Calculated properties

transition state of the gas-phase ligand exchange PtH(CH3)(cod) + SiH4 → PtH2(cod) + SiH3CH3, singlet path, step 2 of 2; cod: 1,5-cyclooctadiene by ωB97X-D3(BJ) => d(Pt–C) for the bond broken by the reaction 2.37 angstrom, Pt-C Mayer bond order (bond broken by the reaction) 0.31, d(Si–H) for the bond broken by the reaction 2.41 angstrom, Si-H Mayer bond order (bond broken by the reaction) 0.08, Pt-H internuclear distance for the bond formed in going from reactants to products 1.62 angstrom, Mayer bond order for the platinum–hydrogen bond established in the course of the reaction 0.74
acid hydrolysis of the Si–O bond in the SiO2 cluster model Si(OH)F2-OSiH3 by aqueous H3O⁺, microsolvated by 2 extra waters, 1 mol/L etchant, associative route by DLPNO-CCSD(T)/CBS//B3LYP-D4 plus ωB97M-V/SMD solvation (remark: this method missed its lab check; the change with temperature is unreliable; probably too high, as the hydronium must stay beside the bond) => log10(k_Eyring/s⁻¹) per bond at 80 °C with 1 mol/L etchant -1.1, log10(k_Eyring/s⁻¹) per bond at 160 °C with 1 mol/L etchant -0.3